Ti3Ag in Pm-3m, (111) surface, 9.3 Å film
functional: r²SCAN
work function: 4.2 eV

ruthenium (Ru), thin (0001)-oriented layer, about 8 Å thick, with Fe for the outermost Ru
functional: vdW-DF-cx
work function: 4.6 eV

NiB in Cmcm, (001) surface, 8.9 Å film
functional: PBE
work function: 5.1 eV

L12 ScAl3 in Pm-3m, (111) surface, 14.1 Å film
functional: LDA
work function: 4.5 eV

AuGe$_2$, thin (311)-oriented layer, about 8 Å thick, with Al for the outermost Ge
functional: PBE
work function: 4.2 eV

(110) tetragonal Nb$_5$CN$_4$ surface in I4/m, No. 87, 19.7 Å film
functional: r²SCAN
work function: 3.1 eV

(100) orthorhombic Nb$_2$AsP surface in Imm2, No. 44, 6.7 Å film
functional: optB88-vdW
work function: 4.9 eV

(001) FeB-type titanium monosilicide surface in Pnma, No. 62, 7.4 Å film
functional: LDA
work function: 4.0 eV

zirconium (Zr), thin (0001)-oriented layer, about 8 Å thick, with Nb for the outermost Zr
functional: PBE
work function: 4.3 eV

(111) L12 ZnPt$_3$ surface, 9.1 Å film
functional: PBE
work function: 5.2 eV

trigonal hafnium ditelluride (HfTe$_2$) in P-3m1, No. 164, freestanding sheet, 1 layer
functional: vdW-DF-cx
work function: 4.8 eV

(11-20) rhombohedral ZnSnAsSb surface in R3m, No. 160, 6.4 Å film
functional: PBEsol
work function: 4.9 eV